Computed values

With r2SCAN + SOC, we obtain for Ba3CaTe4 [P2/c] a spin-splitting energy ΔE (VB) of 0.00 meV, a valence-band spin-splitting strength α<sub>v</sub> of 0.00 eV Å, a conduction-band spin splitting Δ<sub>c</sub> of 0.00 meV and a spin-splitting coefficient α for conduction electrons of 0.00 eV Å.
Calculations on In<sub>2</sub>Cu<sub>2</sub>SiS<sub>6</sub> [Cc, monoclinic] with r2SCAN + SOC yield a spin-splitting energy ΔE (VB) of 0.00 meV, a valence-band spin-splitting strength α<sub>v</sub> of 0.06 eV Å and a conduction-band spin splitting Δ<sub>c</sub> of 0.00 meV.
With r2SCAN + SOC, we obtain for HfZnN<sub>2</sub> [I4<sub>1</sub>/amd, tetragonal] a spin-splitting energy ΔE (VB) of 0.00 meV, a valence-band spin-splitting strength α<sub>v</sub> of 0.00 eV Å, a conduction-band spin splitting Δ<sub>c</sub> of 0.00 meV and a spin-splitting coefficient α for conduction electrons of 0.00 eV Å.
Calculations on C<sub>16</sub>H<sub>14</sub>K<sub>2</sub>N<sub>6</sub>O<sub>5</sub> [C2, monoclinic] with r2SCAN + SOC yield a spin-splitting energy ΔE (VB) of 0.00 meV and a conduction-band spin splitting Δ<sub>c</sub> of 0.00 meV.